Simulation summary

amorphous In-Zn-O with In:Zn = 1:2, Zn atom (bonded to 4 O at 1.90 to 2.15 Å), defect-free quenched configuration #2
functional: LAK on r2SCAN geometries
remark: such values missed their lab check; a learned potential made the glass
⁶⁷Zn NQCC (C_Q): 26.2 MHz

hcp Ru(10-10) with a flat, clean surface, cut with its top layer 0.78 Å above the next, primitive surface cell
functional: DFT-r2SCAN
remark: not checked against measurements
interband share of electron reflection: 0.46